Computed values

tetragonal BaSc₂Ga₂ [I4/mmm], (0 0 1) surface, alternative termination; GGA-PBE; surface energy per unit area 0.8 J m⁻²
tetragonal Ba₃Re₂Os₄P₆ [I4/mmm]; r²SCAN; D_calc 9.45 g/cm3; energy relative to the most stable decomposition products 19 meV atom⁻¹; cohesion energy 5.68 eV/atom; N(E_F) 0.46 per eV per atom
tetragonal ZrNiCuSi₂ [P4/nmm]; r²SCAN; cell volume per atom 14 Å³/atom
tetragonal BaSiAs₂ [I-42d]; r²SCAN; net spin moment 0.0 μB/atom
monoclinic LiBaPtGe [P2₁/m]; GGA-PBE; cell volume per atom 25 Å³/atom
orthorhombic Cr₂TcRu₃Ge₂ [Pmmm]; GGA-PBEsol; net spin moment 0.2 μB/atom
monoclinic Re₁₀Ga₁₁Si₉ [P2], (0 1 0) surface; the study of adsorption in BEEF-vdW (on RPBE's structures); BEEF-vdW error estimate for E_ads(C) 0.30 eV; BEEF-vdW error estimate for E_ads(O) 0.15 eV; BEEF-vdW ensemble uncertainty in the adsorption energy difference between C and O 0.37 eV
orthorhombic LiIrB [Fddd], (1 0 1) surface; GGA-PBE; work function Φ 3.8 eV
monoclinic TlPb₂O₂Br₃ [C2/m], (1 1 -2) surface; optB86b-vdW; surface energy per unit area 0.4 J m⁻²
Mg-doped GaAs (10^15.5 cm⁻³) grown at 550 °C with an anion share of 0.42; VASP (PBEsol) (remark: in holes, at the solubility limit); log10 of the maximum achievable doping in cm⁻³ 18.80
tetragonal Nd₂Re₃Si₅ [P4/mnc]; r²SCAN (remark: 4f moments left out); net spin moment 0.0 μB/atom
SiC: 4H-SiC with 3 N added and 1 C removed, structure 8aca80; r²SCAN; energy relative to the initial configuration -1.41 eV